Computed values

crystal & theory & remark & result \\
\hline
Ba$_{0.37}$Zr$_{0.32}$La$_{0.31}$O$_{1.48}$ glass & r2SCAN+rVV10 & a learned potential made the glass & harmonic heat capacity (100 K) 0.183 J/(g K); harmonic heat capacity (150 K) 0.252 J/(g K); harmonic heat capacity (200 K) 0.300 J/(g K); harmonic heat capacity (250 K) 0.331 J/(g K); harmonic heat capacity (300 K) 0.353 J/(g K); harmonic heat capacity (400 K) 0.379 J/(g K) \\
silicon boron oxynitride glass (B/(Si+B) = 0.33, N/(N+O) = 0.14) & r2SCAN+rVV10 & a learned potential made the glass & harmonic heat capacity (100 K) 0.264 J/(g K); harmonic heat capacity (150 K) 0.416 J/(g K); harmonic heat capacity (200 K) 0.550 J/(g K); harmonic heat capacity (250 K) 0.666 J/(g K); harmonic heat capacity (300 K) 0.766 J/(g K); harmonic heat capacity (400 K) 0.923 J/(g K) \\
Nb$_{0.5}$Ti$_{0.5}$O$_{2.25}$ glass & r2SCAN+rVV10 & a learned potential made the glass & harmonic heat capacity (500 K) 0.669 J/(g K); harmonic heat capacity (600 K) 0.695 J/(g K) \\
hafnium aluminum oxynitride glass (Al/(Hf+Al) = 0.46, N/(N+O) = 0.5) & r2SCAN+rVV10 & a learned potential made the glass & harmonic heat capacity (500 K) 0.401 J/(g K); harmonic heat capacity (600 K) 0.418 J/(g K) \\
C$_{7}$H$_{3}$ glass (1.951 g/cm3) & r2SCAN+rVV10 & a learned potential made the glass & harmonic heat capacity (500 K) 1.53 J/(g K); harmonic heat capacity (600 K) 1.75 J/(g K) \\
Si$_{0.37}$Al$_{0.35}$La$_{0.28}$O$_{1.69}$ glass & r2SCAN+rVV10 & a learned potential made the glass & harmonic heat capacity (500 K) 0.653 J/(g K); harmonic heat capacity (600 K) 0.686 J/(g K) \\
amorphous Ge48S47Se5 & r2SCAN+rVV10 & a learned potential made the glass & harmonic heat capacity (100 K) 0.267 J/(g K); harmonic heat capacity (150 K) 0.342 J/(g K); harmonic heat capacity (200 K) 0.384 J/(g K); harmonic heat capacity (250 K) 0.409 J/(g K); harmonic heat capacity (300 K) 0.423 J/(g K); harmonic heat capacity (400 K) 0.440 J/(g K) \\
Hf$_{0.57}$Sc$_{0.43}$O$_{1.78}$ glass & r2SCAN+rVV10 & a learned potential made the glass & harmonic heat capacity (100 K) 0.137 J/(g K); harmonic heat capacity (150 K) 0.214 J/(g K); harmonic heat capacity (200 K) 0.275 J/(g K); harmonic heat capacity (250 K) 0.320 J/(g K); harmonic heat capacity (300 K) 0.353 J/(g K); harmonic heat capacity (400 K) 0.393 J/(g K) \\